At the LDA level, Hg2CdTe3 (space group P-3m1) shows an elastic constant C33 of 87.73 GPa, an elastic constant C44 of 25.97 GPa, a Poisson's ratio (Hill average) of 0.340, a longitudinal speed of sound in a polycrystal of 3.171 km/s, a transverse speed of sound in a polycrystal of 1.561 km/s and an elastic Debye temperature of 174.6 K.
At the PBEsol level, KHF2 (space group P63/mmc) (remark: doubtful: two programs disagree under PBEsol) shows an elastic constant C33 of 47.27 GPa, a Poisson's ratio (Hill average) of 0.391, a transverse speed of sound in a polycrystal of 1.685 km/s and an elastic Debye temperature of 220.6 K.
At the LDA level, CsGaCdCl6 (space group P312) shows an elastic constant C33 of 34.99 GPa, an elastic constant C44 of 10.95 GPa, a Poisson's ratio (Hill average) of 0.385, a longitudinal speed of sound in a polycrystal of 3.357 km/s, a transverse speed of sound in a polycrystal of 1.454 km/s and an elastic Debye temperature of 159.6 K.
At the PBEsol level, MoRh6Ga (space group P4/mmm) shows an elastic constant C33 of 424.9 GPa, an elastic constant C44 of 194.1 GPa, a Poisson's ratio (Hill average) of 0.280, a longitudinal speed of sound in a polycrystal of 6.238 km/s, a transverse speed of sound in a polycrystal of 3.451 km/s and an elastic Debye temperature of 478.5 K.
At the HSE06 level, Rb2PbSe2O8 (space group R-3m) shows an elastic constant C33 of 61.50 GPa, an elastic constant C44 of 16.90 GPa, a Poisson's ratio (Hill average) of 0.301, a longitudinal speed of sound in a polycrystal of 3.387 km/s, a transverse speed of sound in a polycrystal of 1.807 km/s and an elastic Debye temperature of 234.9 K.
According to r2SCAN, CoPtGeSi3 (space group R3m) has an elastic constant C33 of 199.1 GPa, an elastic constant C44 of 47.08 GPa, a Poisson's ratio (Hill average) of 0.372, a longitudinal speed of sound in a polycrystal of 5.364 km/s, a transverse speed of sound in a polycrystal of 2.425 km/s and an elastic Debye temperature of 332.6 K.
At the HSE06 level, Nb2CuCS2 (space group P3m1) shows an elastic constant C33 of 295.6 GPa, an elastic constant C44 of 61.33 GPa, a Poisson's ratio (Hill average) of 0.289, a longitudinal speed of sound in a polycrystal of 6.577 km/s, a transverse speed of sound in a polycrystal of 3.585 km/s and an elastic Debye temperature of 487.3 K.
According to PBEsol, CuZrP2 (space group P4/nmm) has an elastic constant C33 of 230.2 GPa, an elastic constant C44 of 64.53 GPa, a Poisson's ratio (Hill average) of 0.294, a longitudinal speed of sound in a polycrystal of 6.324 km/s, a transverse speed of sound in a polycrystal of 3.414 km/s and an elastic Debye temperature of 464.0 K.
At the PBEsol level, K2AgF3 (space group P-3m1) shows an elastic constant C33 of 55.17 GPa, an elastic constant C44 of 6.65 GPa, a Poisson's ratio (Hill average) of 0.429, a longitudinal speed of sound in a polycrystal of 3.683 km/s, a transverse speed of sound in a polycrystal of 1.297 km/s and an elastic Debye temperature of 170.5 K.
According to PBEsol, Zr3VIn2C2 (space group P3m1) has an elastic constant C33 of 241.1 GPa, an elastic constant C44 of 85.70 GPa, a Poisson's ratio (Hill average) of 0.223, a longitudinal speed of sound in a polycrystal of 5.927 km/s, a transverse speed of sound in a polycrystal of 3.538 km/s and an elastic Debye temperature of 456.2 K.
According to optPBE-vdW, ZnAl2SiN4 (space group I-42m) has an elastic constant C33 of 280.6 GPa, an elastic constant C44 of 174.5 GPa, a Poisson's ratio (Hill average) of 0.241, a longitudinal speed of sound in a polycrystal of 9.446 km/s, a transverse speed of sound in a polycrystal of 5.514 km/s and an elastic Debye temperature of 828.0 K.
At the PBEsol level, Al6MoO12 (space group R-3) shows an elastic constant C33 of 355.7 GPa, an elastic constant C44 of 143.0 GPa, a Poisson's ratio (Hill average) of 0.280, a longitudinal speed of sound in a polycrystal of 9.394 km/s, a transverse speed of sound in a polycrystal of 5.197 km/s and an elastic Debye temperature of 827.0 K.
At the PBEsol level, CaSnCl6 (space group P312) shows an elastic constant C33 of 44.68 GPa, an elastic constant C44 of 16.75 GPa, a Poisson's ratio (Hill average) of 0.296, a longitudinal speed of sound in a polycrystal of 3.668 km/s, a transverse speed of sound in a polycrystal of 1.975 km/s and an elastic Debye temperature of 221.9 K.
At the r2SCAN+D3(BJ) level, ordered TiS0.2Se1.8 (space group P3m1) shows an elastic constant C33 of 38.14 GPa, an elastic constant C44 of 14.39 GPa and a Poisson's ratio (Hill average) of 0.214.
At the PBEsol level, Mg2Co2Si (space group P4/mbm) shows an elastic constant C33 of 187.6 GPa, an elastic constant C44 of 56.83 GPa, a Poisson's ratio (Hill average) of 0.282, a longitudinal speed of sound in a polycrystal of 6.598 km/s, a transverse speed of sound in a polycrystal of 3.634 km/s and an elastic Debye temperature of 501.3 K.
At the r2SCAN level, CaMgAuSi2 (space group I-4m2) shows an elastic constant C33 of 174.7 GPa, an elastic constant C44 of 58.00 GPa, a Poisson's ratio (Hill average) of 0.238, a longitudinal speed of sound in a polycrystal of 5.213 km/s, a transverse speed of sound in a polycrystal of 3.057 km/s and an elastic Debye temperature of 376.4 K.
At the PBEsol level, BaPt3Si (space group P4/nmm) shows an elastic constant C33 of 215.4 GPa, an elastic constant C44 of 64.52 GPa, a Poisson's ratio (Hill average) of 0.322, a longitudinal speed of sound in a polycrystal of 4.009 km/s, a transverse speed of sound in a polycrystal of 2.056 km/s and an elastic Debye temperature of 255.8 K.
At the r2SCAN level, V5CrRu4 (space group P4/mmm) shows an elastic constant C33 of 409.6 GPa, an elastic constant C44 of 100.1 GPa, a Poisson's ratio (Hill average) of 0.327, a longitudinal speed of sound in a polycrystal of 6.703 km/s, a transverse speed of sound in a polycrystal of 3.400 km/s and an elastic Debye temperature of 481.7 K.
At the r2SCAN level, CoNi2Al3 (space group P4/mmm) shows an elastic constant C33 of 231.1 GPa, an elastic constant C44 of 143.1 GPa, a Poisson's ratio (Hill average) of 0.274, a longitudinal speed of sound in a polycrystal of 7.137 km/s, a transverse speed of sound in a polycrystal of 3.982 km/s and an elastic Debye temperature of 583.7 K.
According to PBEsol, Al2S3 (space group I41md) (on the lattice of Al2Se3) has an elastic constant C33 of 42.03 GPa, an elastic constant C44 of 17.89 GPa, a Poisson's ratio (Hill average) of 0.150, a longitudinal speed of sound in a polycrystal of 4.929 km/s, a transverse speed of sound in a polycrystal of 3.162 km/s and an elastic Debye temperature of 343.8 K.
At the LDA level, CsBiTe2 (space group R3m) shows an elastic constant C33 of 54.57 GPa, an elastic constant C44 of 20.08 GPa, a Poisson's ratio (Hill average) of 0.283, a longitudinal speed of sound in a polycrystal of 2.827 km/s, a transverse speed of sound in a polycrystal of 1.555 km/s and an elastic Debye temperature of 152.3 K.
According to r2SCAN, TaCu2Al5 (space group I4/mmm) has an elastic constant C33 of 134.3 GPa, an elastic constant C44 of 98.87 GPa, a Poisson's ratio (Hill average) of 0.311, a longitudinal speed of sound in a polycrystal of 5.729 km/s, a transverse speed of sound in a polycrystal of 3.003 km/s and an elastic Debye temperature of 411.2 K.
According to rVV10, Ti3Se2Te4 (space group P-3m1) has an elastic constant C33 of 45.58 GPa, an elastic constant C44 of 15.02 GPa and a Poisson's ratio (Hill average) of 0.257.
At the PBEsol level, Pt2Ni3Pb4 (space group P3m1) (on the lattice of Pt2Ni3Sn4) shows an elastic constant C33 of 279.1 GPa, an elastic constant C44 of 65.30 GPa, a Poisson's ratio (Hill average) of 0.363, a longitudinal speed of sound in a polycrystal of 4.084 km/s, a transverse speed of sound in a polycrystal of 1.892 km/s and an elastic Debye temperature of 245.8 K.